Computed values

When Ti$_{2}$NbFe$_{3}$ (P4/mmm) is calculated with DFT-r2SCAN, the CIELAB lightness L* is 76, the a* value is 1, the yellowness (b*) is 1 and the chroma in the CIE L*a*b* colour space is 2.